Simulation summary

compound & space group & case & theory & remark & result \\
\hline
ThCr2Si2-type LaCo₂P₂ & I4/mmm & - & PET-OMat-S (machine-learned potential) & - & volume 15.9 Å3/atom \\
N2 O1 Ti1 Zr1 & Cc & neutral Ti-on-Zr antisite, 30-atom cell, from the pure elements & SevenNet-l3i5+D3(BJ) (machine-learned potential) & - & formation energy E_f 0.71 eV \\
CdI2-type hafnium diselenide & - & sheet, 3 layers & PBE+D3(BJ) & - & cleavage energy 0.46 J m⁻² \\
Au1 Cu1 Ge2 & P3̄m1 & - & PBE & - & formation enthalpy 0.03 eV per atom \\
Mo1 W1 & Cmmm & - & PBE & - & volume 15.9 Å3/atom \\
Ga1 In2 Lu1 O6 & R3 & F on the O site (site 1 of 2), 1 in 24 & PBE & - & substitution energy -0.02 eV \\
Ge5SiN8 & I-4 & - & PBEsol & - & theoretical width of the largest electronic gap close to EF 2.209 eV; theoretical gap between the highest occupied and lowest unoccupied levels 2.209 eV \\
CsCl-type LaHg & - & neutral La monovacancy, 32-atom cell & PBE & - & average outward displacement of the defect's nearest neighbors 0.040 Å; maximum host-atom displacement Δr_max 0.164 Å \\
Ca1 La2 O6 Sn1 & R3̄ & Bi on the Sn site, 1 in 4 & PBE & - & theoretical width of the largest electronic gap close to EF 1.837 eV; theoretical gap between the highest occupied and lowest unoccupied levels 0.000 eV \\
chalcopyrite zinc silicon arsenide & I4̄2d & Bi on the Si site, 1 in 8 & r²SCAN & - & a 5.652 Å; lattice constant c 11.11 Å; ⟨dNN⟩ (dopant site, 4-fold coordination) 2.738 Å; relative variation of the volume per atom 3.366 % \\
Cd2SeTe & P3m1 & (11-20) surface, 6.8 Å film & MS2 & - & CBM depth below vacuum 3.85 eV \\
Mg4 S1 Se2 Te1 & I4̄2m & - & PET-MAD-S 1.6 (machine-learned potential) & - & formation enthalpy -1.41 eV per atom \\
B19 MoIr & - & - & vdW-DF-cx & doubtful: it includes the strain energy of another functional's geometry & formation enthalpy -0.35 eV per atom \\
As1 Li1 Si1 Zr1 & P4/nmm & (100) facet, 3.6 Å film & PBEsol & - & surface energy per unit area 1.51 J m⁻² \\
Zr3GeO8 & I-42m & neutral Zr vacancy (4-fold site), 24-atom cell, from the pure elements & r²SCAN & - & formation energy E_f 17.11 eV \\
β-Ag2Te & P21/c & - & optB88-vdW & - & density of states N(E) averaged over approximately EF ± 0.4 eV 0.145 states/eV per atom \\